First-principles data

Compound & Case & Theory & Remark & Result \\
\hline
clean (10-10)-oriented slab of wurtzite ZnO & ligand transfer O* + CF4 → O-CF3* + F*, which hands F to a top Zn atom (originally bonded to 3 O), 1.34 nm² slab cell & r²SCAN+rVV10 & - & product-state length of the new F-Zn bond 1.90 Å; product-state length of the new C-O bond 1.32 Å \\
the aqueous cleavage of the Si-N bond of Si(CH3)2(NH2)-NHSiH3 (a cluster model of SiCN) by acid hydrolysis with H3O⁺ & 3 further explicit waters, etchant at 1 mol/L, associative path & LC-ωPBE-D3(BJ)/SMD//B3LYP-D4 & this method missed its lab check & G(product complex) − G(separated reactants) at 25 °C -54.8 kJ/mol \\